* a free-standing (101) film of 4 cation layers cut from polar orthorhombic (Pca21) ZrO2, polar axis c, bare: r2SCAN+rVV10 (remark: the same calculation in HSE06 missed its lab check; the k-mesh can miss a band edge) ionisation energy (from the bulk band edge, polarization's positive face) 5.84 eV, ionisation energy (from the bulk band edge, polarization's negative face) 6.82 eV
* amorphous InGaZnO4 (cooled at 3 K/ps), O atom (neighbours Zn at 1.99 Å (which has 4 O), Zn at 2.04 Å (4 O), Zn at 2.08 Å (5 O), In at 2.20 Å (6 O); 2.51 Å from the defect) at interstitial H (charge -1; as H on metal; nearest metals Zn at 1.6 Å, Zn at 1.9 Å, In at 2.5 Å, Zn at 2.7 Å and In at 2.8 Å): r2SCAN meta-GGA (remark: not checked against measurements; a learned potential made the glass; usually not the lowest form at this charge; includes a lasting rearrangement of the glass; without the cell's charged background, about 0.2 eV higher per unit of positive charge; with the core hole its sign may differ) initial-state O 1s binding-energy shift (relative to its element's mean in the defect-free film) -0.25 eV, initial-state O 1s binding-energy shift (relative to the same atom without the defect) -0.28 eV
* amorphous In-Ga-Zn oxide (In:Ga:Zn = 2:1:3), O atom (bonded to 1 In, 1 Ga and 2 Zn; 3.45 Å from the defect) at interstitial H (charge -1; as a hydroxyl; nearest metals Zn at 2.4 Å, Zn at 2.6 Å, In at 2.7 Å, In at 2.7 Å and Zn at 2.8 Å): r2SCAN meta-GGA (remark: not checked against measurements; a learned potential made the glass; it may ionize in a larger cell; metals trap two of the electrons, and in HSE06 such forms are almost never as stable as charge +1; includes a lasting rearrangement of the glass; without the cell's charged background, about 0.2 eV higher per unit of positive charge; with the core hole its sign may differ) initial-state O 1s binding-energy shift (relative to its element's mean in the defect-free film) -0.05 eV, initial-state O 1s binding-energy shift (relative to the same atom without the defect) 0.03 eV
* the gas-phase ion-pair formation e⁻ + RuF3Cl → RuF3⁺ + Cl⁻ + e⁻: B2GP-PLYP-D3(BJ)//ωB97X-D3(BJ) (remark: not checked against measurements; a ground state's spin is unsure) thermochemical threshold energy at 0 K 9.49 eV
* gas-phase dissociative ionization e⁻ + RhCp(SMe2) → RhCp + Me2S⁺ + 2 e⁻: B2GP-PLYP-D3(BJ)//ωB97X-D3(BJ) (remark: not checked against measurements; a ground state's spin is unsure) thermochemical threshold energy at 0 K 9.96 eV
* AlN(10-10), with one NH2 on each top Al and one H on each top N, band of the C-H stretch of CH2 bonded to C and N (the highest in wavenumber of 3 such; one mode per cell) at the reacting site after the step N-H* + Hf(NEtMe)4 → N-Hf(NEtMe)3* + HNEtMe, 0.9 nm² cell: r2SCAN+rVV10 (remark: noisy force constants; the product may have lower forms) Cartesian force constant between the bond's two atoms (along the bond) 27.8 eV/Å²
* amorphous SiO$_2$ surface bearing 4.1 OH groups per nm², reaction Ru(tmm)(CO)3 → Ru(tmm)(CO)2* + CO (Ru(tmm)(CO)3 = tricarbonyl(trimethylenemethane)ruthenium) at a full inhibitor layer of methanesulfonic acid (bound by MeSO3H + OH* → CH3SO3* + H2O; 3.4 per nm²), lateral cell area: 1.45 nm²: ωB97M-V//r2SCAN+rVV10 (remark: not checked against measurements; one patch of a glass that a learned potential made; the slab has a lower form) reaction energy (from the separated reactants to the adsorbed products) 1.06 eV, reaction energy (from the separated reactants to the separated products) 1.35 eV
* amorphous HfO$_2$ surface bearing 6.7 OH groups per nm², reaction O-H* + Ru(tmm)(CO)3 → O-Ru(CO)3(tmm·H)* (Ru(tmm)(CO)3 = tricarbonyl(trimethylenemethane)ruthenium) at a full inhibitor layer of butanethiol (bound by BuSH + OH* → C4H9S* + H2O; 3.3 per nm²), lateral cell area: 1.19 nm²: rev-vdW-DF2//r2SCAN+rVV10 (remark: not checked against measurements; from a constrained structure, not a true saddle; one patch of a glass that a learned potential made; the true top may be higher) transition-state energy (relative to the separated reactants) 1.99 eV, activation barrier (from the adsorbed state) 2.53 eV, shift of the transition-state energy by the inhibitor (inhibited less uninhibited surface, each at its best site) 1.45 eV